Simulation summary

Calculations on Mo₂Ir (Fm3̄m, no. 225) (at 3 GPa) with r2SCAN yield a calculated band gap of 0.00 eV.
Calculations on HfSnS₄ (P3m1, no. 156) with r2SCAN yield a calculated smallest direct gap of 2.051 eV.
Measurements on BeNi (Pm-3m) find a = 2.6 Å (CsCl type) and a density of 6.252 g/cm³ (X-ray density). With PBEsol, we obtain for BeNi (Pm-3m) a lattice constant a of 2.583 Å, a density of 6.522 g/cm³ and a mean distance to the nearest neighbour of 2.237 Å.
Calculations on Pb₃Zr₂Se₇ (I4/mmm, no. 139) with PBE yield a volume of 29.0 Å³ per atom.
With rev-vdW-DF2, we obtain for WO₂F₂ (tungsten difluoride dioxide) (Pmc2₁, no. 26) (+2% biaxial strain in the (100) plane, other dimensions held) a calculated smallest direct gap of 3.284 eV.
Calculations on C₃Si₂ (R3m, no. 160) with revPBE yield a mean electron mass of 0.41 electron masses.
With HSE06, we obtain for a sheet of Hf2ZrTiN4Br4 (remark: doubtful) an electron affinity of 4.57 eV.
With EAM (force field), we obtain for TaMo (R-3m) (+4.5% biaxial strain in the (0001) plane, other dimensions held) an energy relative to the unstrained cell of 98.24 meV/atom and a mean in-plane stress, positive in tension of 19.07 GPa.
With PET-MAD-S 1.6 (machine-learned potential), we obtain for TaSi₄C₅ (R3m, no. 160) (remark: without LO-TO splitting) a top optical phonon of 874 cm⁻¹.
With PBEsol, we obtain for La-123 (La-123) (+1% biaxial strain in the (001) plane) (remark: doubtful) a density of states within about 0.4 eV of the Fermi level of 0.380 states/eV per atom and an energy relative to the unstrained cell of 2.029 meV/atom.
With PBE, we obtain for Hf₄ZrCN₄ (R3m, no. 160) (+2% biaxial strain in the (0001) plane) a lattice constant a of 3.299 Å, a lattice constant c of 38.99 Å, a density of 11.84 g/cm³, a mean distance to the nearest neighbour of 2.293 Å, a shortest distance from N to its first shell of neighbours of 2.270 Å and a longest distance from N to its first shell of neighbours of 2.342 Å.
With PBE, we obtain for Pb₂SnTiO₆ (P4mm, no. 99) a density of 7.635 g/cm³, a mean distance to the nearest neighbour of 2.059 Å, a lattice constant a of 3.876 Å, a lattice constant c of 9.802 Å and a mean distance from the Sn site to its 5 nearest neighbours of 2.053 Å.